gaseous HfO(OH)2⁻ (doublet, anion of: dihydroxooxohafnium) was studied in ωB97X-D3(BJ), where its shortest centre–ligand Hf–O bond distance equals 1.799 angstrom, its longest Hf(center)–O(ligand) distance equals 2.024 angstrom, its smallest angle between two Hf–O bonds at the same Hf atom equals 111 degrees and its largest oxygen–hafnium–oxygen bond angle equals 112 degrees.